DFT results

[r²SCAN+rVV10] 1T-TiSeS [P3m1]: electronic density of states at the Fermi level N(EF) = 0.11 per eV per atom
[r²SCAN] MgPdF₆ [P3̄1c]: B/G = 1.46, longitudinal wave velocity = 4.68 km s⁻¹, shear-wave speed cs = 2.80 km s⁻¹, average acoustic velocity = 3.10 km s⁻¹, Debye temperature = 406 K, minimal lattice thermal conductivity (k_min) = 1.1 W/m·K
[HSE] MoFeSi [F4̄3m]: computed minimum vertical gap between the valence and conduction bands = 0.97 eV, computed E_gap with SO coupling = 0.29 eV, computed direct gap Eg,dir with spin-orbit coupling included = 0.95 eV
[r²SCAN] BaSrF₄ [R3̄m]: E(VB) − E(VB−1) = 0.00 eV
[r²SCAN] RbCdGaF₆ [Imma]: EFG Vzz (Ga) = 5.15 ×10²¹ V/m², Ga quadrupolar asymmetry parameter ηQ = 0.05, Ga NQCC (absolute value) = 21.3 MHz, highest zero-field quadrupole resonance frequency of the Ga nuclei = 10.7 MHz
[r²SCAN] Pd₅Au₅Al₂ [C2/m]: 400–700 nm absorption cross section per volume of a sphere in water in the small-particle limit = 23 μm²/μm³, 700–1350 nm absorption cross section per volume of a sphere in water in the small-particle limit = 4.7 μm²/μm³
[r²SCAN+rVV10] C₄H₅BK₂O₇ [P2₁2₁2₁]: nearest-neighbour H–O distance = 1.00 Å, nearest-neighbour H–C distance = 1.08 Å, nearest-neighbour C–O distance = 1.26 Å, nearest-neighbour B–O distance = 1.37 Å, nearest-neighbour K–O distance = 2.67 Å
[r²SCAN shifted to the HSE06 gap] K₄P₂Se₆·4H₂O [Cmce]: zero-frequency electronic refractive index = 2.01, high-frequency dielectric constant ε∞ = 4.05, real part of the complex refractive index at 589 nm = 2.11, long-wavelength birefringence = 0.160, birefringence (λ = 589 nm) = 0.189, Abbe number Vd = 14
[r²SCAN] CaY₂Pd₃ [P4/mmm]: CIELAB lightness = 79, redness (a*) = 3, b* value = 18, chroma in the CIE L*a*b* colour space = 18
[r²SCAN] Y₃Ni₂RhIn₃ [P6̄2m]: Fermi-level DOS projected onto Y 4d orbitals (per eV per Y atom) = 1.13, Fermi-level DOS projected onto Ni 3d orbitals (per eV per Ni atom) = 0.51, Fermi-level DOS projected onto Rh 4d orbitals (per eV per Rh atom) = 0.62, Fermi-level DOS projected onto In 5s orbitals (per eV per In atom) = 0.028, Fermi-level DOS projected onto In 5p orbitals (per eV per In atom) = 0.83
[r²SCAN] La₂Fe₂C₂N [C2/m]: V/N = 14.3 Å³ per atom
[r²SCAN+rVV10] FeTiTe₂ [Pmna]: electronic density of states at the Fermi level N(EF) = 0.31 per eV per atom
[r²SCAN+rVV10] NaTlCa₂Cl₈ [P2/m]: m*_DOS (electrons) = 1.7 m₀, 300 K effective density of conduction-band states NC = 5.4e+19 per cm³, energy of the next conduction band above the lowest one = 3.72 eV, effective mass of holes = 5.2 m₀, hole DOS effective mass = 5.7 m₀, valence band effective density of states Nv at 300 K = 3.4e+20 per cm³
[r²SCAN+rVV10] Ba4PdSI2 [P2/m]: mean Bader atomic volume of barium = 30.5 Å^3, mean Bader atomic volume of palladium = 43.9 Å^3, mean Bader atomic volume of sulfur = 37.5 Å^3, mean Bader atomic volume of iodine = 52.7 Å^3
[r²SCAN+rVV10] C₂H₇IN₆ [Pna2₁]: c-axis hole effective mass = 1.1 m₀, m*h,a = 35 m₀
[r²SCAN] Ti₄Ir₅Cu [P4/mmm]: interband ε2 averaged over 800–2500 nm = 29
[r²SCAN] Sc₃RuRh₂Al₃ [P6̄2m]: Ru NQCC (absolute value) = 97.1 MHz, highest zero-field quadrupole resonance frequency of the Ru nuclei = 29.1 MHz, EFG Vzz (Rh) = 8.54 ×10²¹ V/m², Rh quadrupolar asymmetry parameter ηQ = 0.00, EFG Vzz (Al) = -1.46 ×10²¹ V/m², Al quadrupolar asymmetry parameter ηQ = 0.59
[r²SCAN+U] FeInGaO₄ [Imma]: VB1–VB2 splitting in the spin channel of the VBM = 0.00 eV
[r²SCAN] ZrFeSi₂ [Pnma]: R(450 nm) = 51 %, R(550 nm) = 55 %, R(633 nm) = 57 %, R(650 nm) = 57 %
[r²SCAN] NiCu₅Al₂ [Pbam]: ε″ (interband, 0.5 eV) = 69, ε″ (interband, 0.75 eV) = 29, ε″ (interband, 1 eV) = 14, ε″ (interband, 1.25 eV) = 10, ε″ (interband, 1.5 eV) = 9.8, ε″ (interband, 2 eV) = 9.5
[r²SCAN] Ag₂TiI₆O₁₈ [R3̄]: EFG Vzz (I) = -57.7 ×10²¹ V/m², I quadrupolar asymmetry parameter ηQ = 0.38, I NQCC (absolute value) = 960 MHz, highest zero-field quadrupole resonance frequency of the I nuclei = 280 MHz
[r²SCAN+rVV10] La₃CSb [Pm3̄m]: electronic density of states N(EF) with SO coupling = 0.71 per eV per atom
[r²SCAN + spin-orbit coupling] Cu₃P₄S₃I₃ [Pnma]: SOC-induced valence-band spin splitting = 0.00 meV, k-linear spin-splitting coefficient of the valence band = 0.00 eV Å, spin splitting ΔCB = 0.00 meV, SOC-induced spin-splitting parameter α (conduction band) = 0.00 eV Å
[r²SCAN] TaFe₂Pd [P4/mmm]: electronic density of states at the Fermi level N(EF) = 0.46 per eV per atom
[r²SCAN + spin-orbit coupling] LiCaAl3N4 [I41/a]: SOC-induced valence-band spin splitting = 0.00 meV, k-linear spin-splitting coefficient of the valence band = 0.00 eV Å, spin splitting ΔCB = 0.00 meV, SOC-induced spin-splitting parameter α (conduction band) = 0.00 eV Å
[r²SCAN+rVV10] CsHgPu₂Cl₈ [P2/m]: V/N = 33.9 Å³ per atom
[r²SCAN] ZrNiB₄ [Pbam]: Ni NQCC (absolute value) = 13.5 MHz, highest zero-field quadrupole resonance frequency of the Ni nuclei = 6.80 MHz
[r²SCAN+U+rVV10] NiMn₂I₆ [C2/m]: mean Bader atomic volume of nickel = 12.9 Å^3, mean Bader atomic volume of manganese = 13.3 Å^3, mean Bader atomic volume of iodine = 42.4 Å^3
[r²SCAN] perovskite CaIrO₃: electronic density of states at the Fermi level N(EF) = 0.32 per eV per atom
[r²SCAN + spin-orbit coupling] C₁₅H₁₅MnN₄O₅ [P1̄]: SOC-induced valence-band spin splitting = 0.00 meV, k-linear spin-splitting coefficient of the valence band = 0.00 eV Å, spin splitting ΔCB = 0.00 meV, SOC-induced spin-splitting parameter α (conduction band) = 0.00 eV Å
[r²SCAN] BaBi₇Ti₆O₂₄ [P1]: E_f = -2.37 eV per atom
[HSE] FrLuMnSe3 [Cmcm]: computed minimum vertical gap between the valence and conduction bands = 3.10 eV, computed E_gap with SO coupling = 2.99 eV